BaFSe₂Y [P4/mmm, #123] (-3% biaxial strain in the (001) plane, other dimensions held) was studied in HISS, where its calculated band gap Eg equals 2.6 eV.
AlInS₃ [Cmc2₁, #36] was studied in rVV10 (remark: doubtful), where its harmonic mean of the directional hole effective masses equals 0.865 m₀.
HfPbSe₃ [P1̄, #2] was studied in AM05, where its conduction-band effective mass equals 0.28 m₀.
In the lab, unstrained BeO (P63mc) shows a band gap of 10.6 eV. beta-BeO (+1.2% biaxial strain in the (100) plane) was studied in hybrid DFT (HSE06), where its calculated band gap Eg equals 8.9 eV.